We ran rev-vdW-DF2//r2SCAN+rVV10 on the reaction SiH3* + H* → SiH2* + H2(g) (elimination from an adsorbed fragment; the group's H leaves with the other site's H) at two bonded surface atoms (Si-SiH3 and Si-H) on Si(110) with H termination away from the reaction site (in-plane supercell area 1.25 nm²) (remark: not checked against measurements; the path's product lies well above the lowest) and found that its reverse activation barrier measured from the adsorbed final state is 0.23 eV.